First-principles data

At the r²SCAN+rVV10 level, AlBeMgAgSe4 [I-4, #82] shows a modulus of rigidity of 23 GPa and an E-modulus of 62 GPa.
At the r²SCAN level, PbFCl-type CaHCl shows a theoretical minimum direct band gap of 4.25 eV.
At the HSE06 with spin-orbit coupling where it matters, averaged at 300 K, over all directions level, Mg2CdZn2S5 [Pmm2] (carriers: holes) shows an avg. mh* at the HSE06 level of 0.69 m0.
At the r²SCAN+rVV10 level, a (11-20) slab of Sr12Tl6NaCsO16 [P3m1, #156] shows a surface energy per unit area of 0.8 J m-2.
According to r²SCAN, Cr3SnC6SbTe2 [P3m1] (remark: the magnetic order is undecided) has a total magnetic moment per atom of 0.2 μB/atom.
According to r²SCAN, a (21-34) slab of GaSc3O6 [R-3, #148] has an E_vac − E_VBM of 5.7 eV.
At the r²SCAN+rVV10 level, a (110) slab of GaFe2W2Sb [I-42d, #122] (non-spin-polarized) shows a surface energy per unit area of 2.8 J m-2.
According to r²SCAN, Ti16N19 [Fmmm, #69] has a formation energy per atom of -1.8 eV atom⁻¹.
At the r²SCAN+U level, BaCu3Si4O12 [C2/m] shows a formation energy per atom of -2.4 eV atom⁻¹.
According to r²SCAN, HfPt5Bi2 [I4/mmm] has a compression modulus of 90 GPa.
At the r²SCAN level, the (001) surface of Tl2Mg12Cd4InAlSe18 [P1] shows a surface energy per unit area of 0.2 J m-2.
According to r²SCAN, BiNi4Sb3 [P-6m2, #187] has a compression modulus of 118 GPa.
According to r²SCAN+rVV10, a (001) slab of Bi3Li2RbTe3S3 [C2/m, #12] has a semilocal ionization energy of 2.13 eV and a semilocal electron affinity χ = E_vac − EC of 0.57 eV.
According to PET-MAD corrected by r²SCAN, Cs2Ga2O7B2 [C2221, #20] (temperature: 1200) has a maximum minus minimum axial CTE (300–1200 K, MD with a DFT-corrected MLIP) of 53.5 10⁻⁶/K.
According to r²SCAN, Re5W3Zr4 [R-3m, #166] has a formation energy per atom of -0.3 eV atom⁻¹.
At the HSE06, as a correction to r²SCAN+rVV10 level, a (001) slab of Mg9Zn2O11HF [P2/m, #10] shows an IP (HSE06) of 6.13 eV and a depth of the HSE06 conduction band minimum below the vacuum level of 0.76 eV.
At the r²SCANh level, TaTi2P6TeO24 [R3, #146] shows a theoretical minimum direct band gap of 3.11 eV, a theoretical band gap with SOC of 3.10 eV, a density of 3.55 g/cm3 and an energy relative to competing phases of 12 meV atom⁻¹.
According to r²SCAN+rVV10, a (001) slab of Hf5Sc9CsS24 [P2/m, #10] has a surface energy per unit area of 0.1 J m-2.
At the band alignment in G0W0 (on r²SCAN's bands) level, a (001) slab of MoW3Sn4Ti6O32 [P1, #1] (remark: from the mean of two unlike faces) shows a quasiparticle ionisation energy (IE) from G_0W_0 of 9.87 eV and an electron affinity χ of the lowest-energy surface from G_0W_0 of 6.59 eV.
At the r²SCAN level, a (110) slab of Ta2HfZnO8 [P-421m, #113] shows a semilocal electron affinity χ = E_vac − EC of 4.09 eV and a semilocal ionization energy of 7.61 eV.
At the r²SCAN+D4 level, the (100) surface of AlTe3 [Ibam] shows a surface energy per unit area of 0.1 J m-2.
At the r²SCAN level, a (213) slab of Rh2ScSb [I4/mmm, #139] shows a surface energy per unit area of 1.3 J m-2.
According to r²SCAN+U, scaled to measurement, SnInLaCaO6 [Pc, #7] has a photoluminescence (PL) emission energy of divalent manganese from r2SCAN with a Hubbard U correction of 1.95 eV.
In the lab, TiSi (Pnma) shows a band gap of 0 eV (metallic, no gap). At the r²SCAN level, TiSi [P213, #198] shows a theoretical bandgap energy of 0.0 eV.